{"compound": "Sr₈AuGa₂", "space_group": "No. 8", "method": "r2SCAN meta-GGA", "net spin moment (with spin-orbit coupling) [μB per formula unit]": 0.78}
{"compound": "Y4Al3Sn", "space_group": "Pmm2", "method": "r2SCAN meta-GGA", "net spin moment (with spin-orbit coupling) [μB per formula unit]": 1.25}
{"compound": "La₁₂Co₆Te", "space_group": "No. 204", "method": "r2SCAN meta-GGA", "net spin moment (with spin-orbit coupling) [μB per formula unit]": 0.73}
{"compound": "BiMn2ScO6", "space_group": "R3", "method": "r2SCAN+U", "net spin moment (with spin-orbit coupling) [μB per formula unit]": 8.00}